Calculated properties

Crystal	Symmetry	System	Method	Remark	Result
CaNi2TeO6	R3	at 300 K	r2SCAN+U	-	κ_L 7.5 W/(m K); lattice thermal conductivity κ_pure of isotopically pure material 7.5 W/(m K); polycrystalline lattice thermal conductivity (100 nm grain size) 4.5 W/(m K); thermal diffusivity due to phonons 2.7 mm²/s; volumetric heat capacity at constant volume 2.75 MJ/(m³ K); specific-heat-weighted anharmonic phonon linewidth in percent of frequency 1.7
monoclinic AgSc(CO₃)₂	C2/c	hole-type charge carriers	HSE06+SOC	The holes are so heavy that they may hop rather than move in bands, which the calculation assumes	thermopower at 900 K for a doping level of 1e+18 cm⁻³ 840 μV/K; thermopower at 900 K for a doping level of 1e+19 cm⁻³ 642 μV/K; thermopower at 900 K for a doping level of 1e+20 cm⁻³ 443 μV/K; thermopower at 900 K for a doping level of 1e+21 cm⁻³ 243 μV/K
CdI2-type vanadium(II) iodide	P3̄m1	-	r2SCAN+U+rVV10	-	single-axis rms displacement u_rms (V, 0 K) 0.048 Å; single-axis rms displacement u_rms (I, 0 K) 0.042 Å
orthorhombic ordered Ba₀.₅Sr₁.₅Ge	Pmc2₁	at 300 K	DFT-r2SCAN	-	ω at 50% κ_ph accumulation 33 cm^-1; ω at 90% κ_ph accumulation 108 cm^-1